InSbSe3 in R3m, 2D form, 2 layers by PET-MAD-S 1.6+D3(BJ) (machine-learned potential) => cleavage energy 0.41 J/m2